First-principles data

Within PBEsol on r²SCAN geometries, the model's 4 W atoms bonded to nine W and one O in the electrode in a stack of monoclinic HfO2(010) between W(110) electrodes (remark: atoms' shifts narrowly missed their lab check; one small model of the interface) is found to have a mean initial-state W 4f binding-energy shift (relative to the mean line inside the electrode) of 0.11 eV, a lowest initial-state W 4f binding-energy shift (relative to the mean line inside the electrode) of -0.13 eV and a highest initial-state W 4f binding-energy shift (relative to the mean line inside the electrode) of 0.45 eV.